Calculated properties

Calculations on Al$_{2}$Zr$_{6}$P in P-62m, #189 with r2SCAN yield a volume of 20 Å³/atom.
Calculations on Ag$_{2}$SbF$_{8}$ in C2/m, #12 with r2SCAN yield a lattice constant a of 10.04 Å, a lattice constant b of 7.646 Å, a lattice constant c of 4.389 Å, a density of 4.838 g/cm³, a mean distance to the nearest neighbour of 2.004 Å and a β of the conventional cell of 94.19 °.
With HSE06, we obtain for Zr$_{4}$HfC$_{4}$ in I4/m, #87 a calculated band gap of 0.0 eV.
Calculations on neutral B$_\text{i}$ in InTi$_{2}$Ba$_{3}$O$_{9}$ in P-3m1, #164 (30-site supercell) with PBEsol yield a density of states within about 0.4 eV of the Fermi level of 0.120 states/eV per atom, a spin polarisation near the Fermi level of 14.78 %, a net spin moment of the cell of 0.996 μB and a largest spin moment on one atom of 0.397 μB.
Calculations on Mo$_\text{Ru}$ in AlCuRu in F-43m, #216 (Mo doping level: 25%) with PBEsol (remark: doubtful: the moment doesn't fit the electron count, so bands are partly filled on this k-mesh) yield a net spin moment of the cell of 1.054 μB and a largest spin moment on one atom of 0.279 μB.
With HSE06, we obtain for W$_\text{Mg}$ in LiNbO3-type TiMgO$_{3}$ in R3c, #161 (1 of 8 replaced) (remark: doubtful: the result may have an error that comes from the set-up or the analysis) a largest spin moment on one atom of 1.386 μB.
With r2SCAN, we obtain for neutral V$_\text{Sc}$ in HfSc$_{2}$S$_{4}$ in Cmmm, #65 (28-site supercell) a mean outward shift of the defect site's first shell of neighbours of 0.028 Å and a largest shift of a host atom of 0.072 Å.
With HSEsol, we obtain for Zr3Pt4Si4 in C2/m a density of states within about 0.4 eV of the Fermi level of 0.224 states/eV per atom.
Calculations on Sn substituting for In (4-fold site) in ScIn2S4 in Imma (1 in 8) with AM05 yield a substitution energy of 0.3 eV.
Calculations on the PdF$_{3}$ (10-10) surface in P321, #150 (slab thickness = 15.6 Å) with r2SCAN yield a surface energy of 0.4 J/m2.
Calculations on neutral V$_\text{O}$ (site 5 of 8) in Ti$_{3}$SiO$_{8}$ in Pm, #6 (24-atom supercell, referenced to the pure elements) with PBEsol yield a formation energy of 5.3 eV.
With r2SCAN, we obtain for neutral V$_\text{Cs}$ in CrCsTe$_{2}$ in R3m, #160 (28-atom supercell, referenced to the pure elements) a formation energy of 1.7 eV.
Calculations on Cu$_\text{Ni}$ in monoclinic WNiO$_{4}$ (1 of 4 replaced) with mTASK yield a net spin moment of the cell of 6.999 μB and a largest spin moment on one atom of 1.716 μB.
With PBEsol, we obtain for Ti4C2AsP in P-6m2 a density of states within about 0.4 eV of the Fermi level of 0.520 states/eV per atom.
With PBEsol, we obtain for PdPtCoV in I-4m2, #119 (remark: doubtful) a density of states within about 0.4 eV of the Fermi level of 1.044 states/eV per atom, a spin polarisation near the Fermi level of -37.28 % and a largest spin moment on one atom of 1.061 μB.
With vdW-DF2, we obtain for the RhMnSb (110) surface in F-43m, #216 (slab thickness = 6.4 Å) a density of states within about 0.2 eV of the Fermi level of 0.972 states/eV per atom and a largest spin moment on one atom of 3.731 μB.